With r²SCAN+rVV10, we obtain for a freestanding ZrO2 membrane with (-111) faces and 6 cation layers, derived from the monoclinic P21/c polymorph (Lu-doped in the top cation layer, 2 Lu on Zr sites and 1 oxygen vacancy per 44 Å², unpassivated) (remark: this method missed its lab check) a segregation energy from the film's middle (negative if favorable) of -0.799 eV per Lu.

Calculations on a free-standing (0001) film of 7 cation layers cut from wurtzite (P63mc) AlN (2×2 cell, with 3 × (OH⁻ added on the positive face and H⁺ added on the negative face), doped with 1 Lu for Al per 33 Å² cell, dopants in the outermost cation layer at the polarization's negative face) with LDA on r²SCAN+rVV10 geometries (remark: the same calculation in r2SCAN+rVV10 missed its lab check) yield a segregation energy from the film's middle (negative if favorable) of 0.110 eV per Lu.